Ti₃Cu₄Si₂(101̄0) surface (space group #189), 5.2 Å thick layer / r2SCAN / mean distance to the closest neighbouring atom: 2.397 Å / separation of the film's two opposite outermost atomic planes: 3.982 Å / separation of the closest pair of atoms: 2.339 Å